DFT results

At the r²SCAN level, HfCrSi (No. 129) shows a Vzz(Hf) of -5.78 ×10²¹ V/m², an asymmetry parameter η of the Hf EFG tensor of 0.00, an absolute value of the nuclear quadrupole coupling constant of hafnium of 471 MHz, a frequency of the uppermost Hf NQR line of 101 MHz, a Vzz(Cr) of 0.82 ×10²¹ V/m² and an asymmetry parameter η of the Cr EFG tensor of 0.00.
According to r²SCAN, Ca3MoO6 (No. 148) has a Vzz(Ca) of -1.89 ×10²¹ V/m², an asymmetry parameter η of the Ca EFG tensor of 0.22, an absolute value of the nuclear quadrupole coupling constant of calcium of 1.87 MHz and a frequency of the uppermost Ca NQR line of 0.398 MHz.